Computed values

tetragonal In2Al2PSb3 (P-4m2, no. 115), neutral P monovacancy, 32-atom supercell | HSE06 | theoretical largest spacing between adjacent energy levels near the Fermi level: 0.255 eV | theoretical E_LUMO − E_HOMO: 0.000 eV
trigonal Ac2PH2Br (P-3m1, no. 164) | rev-vdW-DF2 | theoretical largest spacing between adjacent energy levels near the Fermi level: 1.520 eV | theoretical E_LUMO − E_HOMO: 1.520 eV
SrNi4O8 (R-3m) | vdW-DF2 | theoretical largest spacing between adjacent energy levels near the Fermi level: 0.367 eV | theoretical E_LUMO − E_HOMO: 0.000 eV
monoclinic Pb4Cd3S5Te2 (Cm, no. 8) | HSE06 | theoretical largest spacing between adjacent energy levels near the Fermi level: 1.343 eV | theoretical E_LUMO − E_HOMO: 1.343 eV
monoclinic Cd2ZnTe3 (Pm, no. 6), substitutional As impurity at the Te site (site 5 of 6), 1 in every 12 substituted | HSE06 | theoretical largest spacing between adjacent energy levels near the Fermi level: 1.535 eV | theoretical E_LUMO − E_HOMO: 0.000 eV
orthorhombic SrCaMgPAs (Cmc2_1, no. 36), substitutional N impurity at the P site, 1 in every 6 substituted | PBEsol | theoretical largest spacing between adjacent energy levels near the Fermi level: 1.114 eV | theoretical E_LUMO − E_HOMO: 1.114 eV
monoclinic Ba2P7I (P2_1/m, no. 11), neutral Ba monovacancy (next to 1 I and 10 P), 40-atom supercell | r2SCAN (remark: doubtful: the moment doesn't fit the electron count, so bands are partly filled on this k-mesh) | theoretical largest spacing between adjacent energy levels near the Fermi level: 1.605 eV | theoretical E_LUMO − E_HOMO: 0.000 eV
trigonal Zn8S5SeTe2 (P3m1, no. 156), neutral S monovacancy (site 5 of 5), 64-atom supercell | DSH | theoretical largest spacing between adjacent energy levels near the Fermi level: 1.147 eV | theoretical E_LUMO − E_HOMO: 1.147 eV
tetragonal Sr3SiO5 (P4/ncc, no. 130), substitutional Ge impurity at the O site (4-fold site), 1 in every 20 substituted | DD-RSH-CAM | theoretical largest spacing between adjacent energy levels near the Fermi level: 3.822 eV | theoretical E_LUMO − E_HOMO: 3.822 eV
triclinic Cs2Al2As2O9 (P-1, no. 2), substitutional Sb impurity at the As site, 1 in every 4 substituted | HSE06 | theoretical largest spacing between adjacent energy levels near the Fermi level: 5.271 eV | theoretical E_LUMO − E_HOMO: 5.271 eV
monoclinic Zn2SeMoO7 (P2_1, no. 4) | PBEsol | theoretical largest spacing between adjacent energy levels near the Fermi level: 3.677 eV | theoretical E_LUMO − E_HOMO: 3.677 eV
tetragonal Cs2SeF2Cl4 (I4/mmm, no. 139), neutral Se monovacancy, 36-atom supercell | HSE06 | theoretical largest spacing between adjacent energy levels near the Fermi level: 2.594 eV | theoretical E_LUMO − E_HOMO: 0.000 eV | total spin magnetic moment of the cell: 4 μB | maximum spin magnetic moment on a single atom: 0.670 μB